compound & space group & case & theory & remark & result \\
\hline
lone Ag adatom on the H-terminated diamond(111) surface, one H per top-layer C atom & - & - & r²SCAN+rVV10 & - & nearest-neighbor H distance at the saddle point of the minimum-barrier hop 2.30 Å; h$_{TS}$ of the easiest hop (zero at the clean surface's outermost atom) 1.94 Å; Bader charge at the transition state of the lowest-barrier hop -0.03 e; Hirshfeld spin moment (absolute value) of the diffusing adatom at the top of the lowest hopping barrier 0.80 Bohr magnetons \\
gaseous WO(OOH)F3 & - & - & ωB97X-D3(BJ) & - & total dipole moment 2.56 D \\
ordered Hf$_{0.5}$Zr$_{0.5}$O$_{2}$ & Pc, No. 7 & magnesium atom occupying a hafnium lattice site next to a carbon atom occupying an oxygen lattice site (MgHf–CO), polar orthorhombic phase, Hf and Zr in alternate (001) planes, charge +1, spin 1/2, on the O site with 2 Hf and 1 Zr at a mean 2.11 Å, about C1 symmetry, nucleus: O with 1 C at 1.38 Å, 1 Mg at 2.12 Å, 1 Zr at 2.31 Å and 1 Hf at 2.67 Å, 1.38 Å from the atom with the most spin & r²SCAN on HSE06 geometries & this charge is never the stable one & ¹⁷O quadrupole coupling constant -7.40 MHz; net unpaired spin inside the atomic Voronoi polyhedron 0.106 electrons \\
hydroxylated hexagonal La$_{2}$O$_{3}$(0001) at a coverage of 10.0 OH per nm² & - & band of the bend of OH bonded to three La (the 3rd highest in wavenumber of 3 such; 2 modes per cell) at the reacting site before the step O-HfCl3* + H2O → O-HfCl2(OH)* + HCl (earlier: HfCl4 binds at O-H and loses Cl as HCl), supercell cross-section 1.2 nm² & rev-vdW-DF2 & not checked against measurements; one of several forms of this termination; less sure, as it couples to atoms that were held & I$_{IR}$ per cell (E ⊥ surface) 0.9 km/mol \\
gaseous Ru(CO)(PMe3) & - & name: carbonyl(trimethylphosphine)ruthenium & binary-encounter-Bethe (BEB) theory on G0W0 levels//ωB97X-D3(BJ) & not checked against measurements; a ground state's spin is unsure & total ionization cross section at an incident electron energy of 8 eV 1.14 Å²; total ionization cross section at an incident electron energy of 10 eV 2.79 Å²; total ionization cross section at an incident electron energy of 12 eV 4.42 Å²; total ionization cross section at an incident electron energy of 15 eV 7.32 Å²; total ionization cross section at an incident electron energy of 20 eV 12.9 Å²; total ionization cross section at an incident electron energy of 30 eV 20.2 Å² \\
the aqueous cleavage of the Si-N bond of Si(NH2)2(OH)-NHSiH3 (a cluster model of silicon nitride) by HF2⁻ & - & 6 further explicit waters, etchant at 1 mol/L, associative path & ωB97M-V/SMD//B3LYP-D4 & this method missed its lab check & ΔG$_{RC}$ relative to isolated reactants (T = 25 °C) 6.8 kJ mol⁻¹; activation free energy from the separated reactants to the first transition state (Si–F bond formation) at 25 °C 19.9 kJ mol⁻¹; Gibbs energy change from the separated reactants to the first intermediate (adduct) at 25 °C -32.9 kJ mol⁻¹; ΔG(separated reactants → TS2) at 25 °C with 3 H transfers in TS2 38.4 kJ mol⁻¹; G$_{rel}$ of intermediate 2 (adduct, 25 °C, reference: reactants at infinite separation) 17.8 kJ mol⁻¹; TS3 free energy vs. free reactants (Si-N bond rupture, 25 °C) 20.3 kJ mol⁻¹ \\
a-In-Ga-Zn-O (In:Ga:Zn = 1:2:1) containing an O_i defect & - & - & HSE06 (relaxed in HSE06) & a learned potential made the glass; not checked against measurements; it may sooner change its charge at some sites; a lower hop is often missed & standard deviation over sites of the lowest single-hop barrier (charge -2, the spare oxide ion moves on) 0.33 eV \\
cubic rocksalt (B1) GaN with 4.17% chromium substitution on the cation sublattice & - & stress-free, Ga$_{46}$Cr$_{2}$N$_{48}$ SQS supercell, one configuration & r²SCAN+rVV10 & - & V/N$_{cation}$ 18.63 Å3; total spin magnetic moment per cell, from a ferromagnetic starting configuration 6 Bohr magnetons \\
the gas-phase protolysis ZnH(C2H5) + H2 → ZnH2 + C2H6 & - & - & ωB97X-D3(BJ) & - & molar reaction entropy Δ$_{r}$S at T = 298 K and p = 1 bar 0.5 J/(mol K); change in zero-point energy on reaction 15.1 kJ mol⁻¹ \\
AlN(10-10), with one NH2 on each top Al and one H on each top N & - & band of the bend of NH bonded to three Al (the 3rd highest in wavenumber of 3 such; 2 modes per cell) at the reacting site after the step N-H* + N-Hf(NH2)3* → (N)2Hf(NH2)2* + NH3 (earlier: HfCl4 binds at N-H and loses Cl as HCl, then NH3 replaces the grafted group's Cl with NH2, releasing HCl (three times)), 0.9 nm² cell & r²SCAN+rVV10 & the product may have lower forms & harmonic frequency ω of the band's lowest-frequency mode 921 1/cm; harmonic wavenumber of the highest mode in the band 946 1/cm; harmonic vibrational frequency for an electric field normal to the surface 922 1/cm; harmonic IR band position for light polarized parallel to the surface 928 1/cm \\
silicon (111) surface with one CH$_{3}$ bonded to every outermost atom & - & F atom (bonded to C of the surface) of reacted ClF3 (split into ClF (with no bond to the surface), CH3F (with CH3 from the slab, with no bond to the surface) and F (on Si)), adsorbate coverage of 0.87 per nm² & r²SCAN ΔSCF on r²SCAN+rVV10 geometries & other products may be lower; less sure, as electrons probably drifted into a level that the hole pulls down & BE(F 1s) relative to E$_{vac}$ of the surface prior to adsorption (single-line experimental calibration) 691.47 eV \\
1H-MoS$_{2}$ monolayer (free-standing) with two nearest-possible S vacancies on opposite faces, plus one Br atom & - & - & rev-vdW-DF2 on r²SCAN+rVV10 geometries & r2SCAN+rVV10 missed the one such barrier measured; bonds of the sheet break open; new bonds form within the sheet; the atom probably desorbs more easily than it passes; partly strain, at r2SCAN+rVV10's lattice constant & sheet-crossing barrier E$_{b}$ referenced to the landing site 3.88 eV \\